With r2SCAN+rVV10, we obtain for CuY2Sb4 (space group No. 115) an Y 4d partial density of states at the Fermi level per eV per Y atom of 0.26, a Cu 3d partial density of states at the Fermi level per eV per Cu atom of 0.11, a Sb 5s partial density of states at the Fermi level per eV per Sb atom of 0.026 and a Sb 5p partial density of states at the Fermi level per eV per Sb atom of 0.34.

Calculations on RhMg8 (space group No. 139) with r2SCAN yield a Rh 4d electron count per atom (filled states) of 9.0 and a rhodium 4d band centre (filled states only, Fermi level at zero) of -2.13 eV.

Calculations on C6H24F2N12O10P2 (space group No. 1) with r2SCAN+rVV10 shifted to the HSE06 gap yield a photon energy hν at the 1 per micron onset of direct absorption of 6.34 eV, a calculated absorption onset energy minus bandgap of 0.04 eV, a photon energy hν at the 10 per micron onset of direct absorption of 6.51 eV, a direct absorption coefficient at 589 nm of 0.00 per μm and an ideal solar cell efficiency η (thickness L = 0.5 μm, direct absorption) of 0.0 %.

Calculations on NiFeGe4 (space group No. 140) with r2SCAN yield an imaginary part of the interband dielectric function at 0.5 eV of 69, an imaginary part of the interband dielectric function at 0.75 eV of 53, an imaginary part of the interband dielectric function at 1 eV of 48, an imaginary part of the interband dielectric function at 1.25 eV of 42, an imaginary part of the interband dielectric function at 1.5 eV of 43 and an imaginary part of the interband dielectric function at 2 eV of 27.

Calculations on Pd2AgAl8 (space group C2/m) with r2SCAN yield an imaginary part of the interband dielectric function at 0.5 eV of 60, an imaginary part of the interband dielectric function at 0.75 eV of 49, an imaginary part of the interband dielectric function at 1 eV of 43, an imaginary part of the interband dielectric function at 1.25 eV of 34, an imaginary part of the interband dielectric function at 1.5 eV of 36 and an imaginary part of the interband dielectric function at 2 eV of 33.

With r2SCAN, we obtain for ScY2As3 (space group No. 164) an average Y Bader charge of 1.82 e, an average Sc Bader charge of 1.70 e and an average As Bader charge of -1.78 e.

Calculations on RuBi2CaO6 (space group No. 5) with r2SCAN yield a stiffness matrix element C46 of -26.9 GPa.

Calculations on NiBi2YO6 (space group No. 146) with r2SCAN+U yield an average Y Bader charge of 2.20 e, an average Bi Bader charge of 2.00 e, an average Ni Bader charge of 1.36 e and an average O Bader charge of -1.26 e.

Calculations on InZnZr6 (space group No. 123) with r2SCAN yield an average Zr Bader charge of 0.48 e, an average Zn Bader charge of -1.37 e and an average In Bader charge of -1.51 e.

Calculations on Ca2SiO4 (space group No. 14) with HSE06 yield a calculated Eg of 6.51 eV.

With r2SCAN shifted to the HSE06 gap, we obtain for Ca2H3I (space group P-3m1) a long-wavelength refractive index of 2.13, an electronic part of the relative permittivity (εel) of 4.53, a refractive index at a wavelength of 589 nm of 2.23, a birefringence in the long-wavelength limit of 0.047, a double refraction for 589 nm light of 0.089 and a photon energy hν at the 1 per micron onset of direct absorption of 3.17 eV.

With r2SCAN, we obtain for Al12Ti (space group No. 204) an unscreened plasma frequency of 4.17 eV, an rms band velocity at the Fermi level of 4.18 ×10⁵ m/s and a ρ0 × λ of 12.8 ×10⁻¹⁶ Ω m².